Simulation summary

r2SCAN+D3(BJ)+SOC gives epsilon-Ag3Sn(100) surface (space group Pmmn) (9.8 Å thin film) an electronic density of states near the Fermi level (within about 0.2 eV) of 0.274 states/eV per atom.
HSE06 gives the neutral S self-interstitial in orthorhombic ordered WS0.5Se1.5 (space group Pmn2_1) (24-atom host supercell) (remark: doubtful: the step to a band edge, which was taken from another method's bands, may not hold here) a calculated maximum gap around the Fermi energy of 1.200 eV and a calculated electronic gap between occupied and empty levels of 1.200 eV.